DFT results

HSE06 hybrid DFT predicts that the Hf-Zr-Ir compound Hf<sub>2</sub>ZrIr<sub>9</sub> (space group P4/mmm) has an energy of formation of -0.9 eV/atom.

r2SCAN meta-GGA gives the Cu-Al compound Cu<sub>2</sub>Al (space group Cmcm) an energy of formation of -0.2 eV/atom. Experiment gives Cu2Al (phase not stated) a formation enthalpy of -16.5 kcal/mol (298 K).

r2SCAN meta-GGA predicts that CuAgAl2S2Te2 (space group P1) has an energy of formation of -0.6 eV/atom.

HSE06 hybrid DFT gives the Y-Sc-Ga compound YScGa (space group P4/nmm) (remark: doubtful: it includes the strain energy of another functional's geometry) an energy of formation of -0.5 eV/atom.

DFT (PBEsol) gives Pb<sub>5</sub>SSe<sub>3</sub>Te (space group Cm) an energy of formation of -0.5 eV/atom.

MACE-MPA-0+D3(BJ) (machine-learned potential) gives Ba<sub>3</sub>SrPBr<sub>5</sub> (space group Imm2) an energy of formation of -2.2 eV/atom.

OFR2 gives hafnium tin platinum selenide (HfSnPtSe<sub>6</sub>) (space group Cm) (remark: doubtful: it includes the strain energy of another functional's geometry) an energy of formation of -0.7 eV/atom.

OFR2 gives Y4HfZrC6 (space group C2/m) (remark: doubtful: it includes the strain energy of another functional's geometry) an energy of formation of -0.5 eV/atom.

r²SCAN+D3(BJ)-ATM predicts that Li2ZrF6 (space group P-31m) has an energy of formation of -3.7 eV/atom.

HSE06 hybrid DFT predicts that nickel tin antimonide (Ni<sub>2</sub>SnSb) (space group Pmmn) (remark: doubtful: it includes the strain energy of another functional's geometry) has an energy of formation of -0.3 eV/atom.

DFT-LDA gives PtPd8Sn2 (space group Immm) (remark: doubtful: it includes the strain energy of another functional's geometry) an energy of formation of -0.3 eV/atom.

DFT-LDA predicts that Pb3Nb2O8 (space group R-3m) (remark: doubtful: it includes the strain energy of another functional's geometry) has an energy of formation of -2.1 eV/atom.

vdW-DF3-opt2 gives ordered Zr<sub>2.5</sub>Ti<sub>0.5</sub>Ir (space group P-4m2) (remark: doubtful: it includes the strain energy of another functional's geometry) an energy of formation of -0.5 eV/atom.

r2SCAN meta-GGA predicts that Mg2NH (space group Fd-3m) has an energy of formation of -0.7 eV/atom.

DFT (PBEsol) predicts that rubidium potassium platinum oxide (RbKPt<sub>2</sub>O<sub>4</sub>) (space group Amm2) has an energy of formation of -1.0 eV/atom.

r2SCAN meta-GGA predicts that titanium ruthenium nickel antimonide (Ti<sub>2</sub>RuNiSb<sub>2</sub>) (space group I-42d) has an energy of formation of -0.7 eV/atom.

rev-vdW-DF2 gives the La-Pd-Zn-Sn compound La<sub>2</sub>Pd<sub>2</sub>ZnSn (space group Pmc2<sub>1</sub>) (remark: doubtful: it includes the strain energy of another functional's geometry) an energy of formation of -0.8 eV/atom.

DFT-LDA gives InGa5As3Sb3 (space group Cm) (remark: doubtful: it includes the strain energy of another functional's geometry) an energy of formation of -0.2 eV/atom.

r2SCAN meta-GGA gives MnFeCoPd8 (space group Cm) (remark: doubtful: it includes the strain energy of another functional's geometry) an energy of formation of -0.2 eV/atom.

BLYP gives Ca2Ag3AuGe2S8 (space group P2) (remark: doubtful: it includes the strain energy of another functional's geometry) an energy of formation of -0.7 eV/atom.

r2SCAN meta-GGA gives SrPbCu4O6 (space group C2/m) an energy of formation of -1.2 eV/atom.

PET-MAD-S 1.6 (machine-learned potential) predicts that indium gallium aluminum arsenide (In<sub>2</sub>GaAl<sub>2</sub>As<sub>5</sub>) (space group C2/m) has an energy of formation of -0.2 eV/atom.

PET-MAD-S 1.6+D3(BJ) (machine-learned potential) predicts that a nanosheet of ordered ZrS<sub>0.5</sub>Se<sub>1.5</sub> (space group Pmn2<sub>1</sub>) (1-layer slab) has an energy of formation of -1.6 eV/atom.

r2SCAN meta-GGA gives SrCo5P2 (space group Immm) an energy of formation of -0.3 eV/atom.

MS2 gives Sc<sub>4</sub>As<sub>3</sub>Se (space group Pm-3m) an energy of formation of -1.6 eV/atom.

r2SCAN meta-GGA predicts that SrZn2Ge2 (space group P4/nmm) has an energy of formation of -0.4 eV/atom.

DFT (PBEsol) predicts that the Ba-Pd-Zn compound Ba<sub>3</sub>Pd<sub>4</sub>Zn<sub>4</sub> (space group I-43m) has an energy of formation of -0.5 eV/atom.

DFT-LDA predicts that Ag<sub>2</sub>SnGeSi<sub>2</sub>P<sub>6</sub> (space group P1) (remark: doubtful: it includes the strain energy of another functional's geometry) has an energy of formation of 0.0 eV/atom.

DFT (PBEsol) predicts that FrSnAs (space group P63mc) has an energy of formation of -0.3 eV/atom.

r2SCAN meta-GGA gives Ag<sub>2</sub>Sn<sub>2</sub>Si<sub>3</sub>GeTe<sub>8</sub> (space group C2/m) an energy of formation of 0.0 eV/atom.

SG4 gives L12 Pt3In (space group Pm-3m) (remark: doubtful: it includes the strain energy of another functional's geometry) an energy of formation of -0.4 eV/atom.

r2SCAN meta-GGA predicts that Y<sub>3</sub>RhPd<sub>2</sub>InSn<sub>2</sub> (space group Amm2) has an energy of formation of -1.0 eV/atom.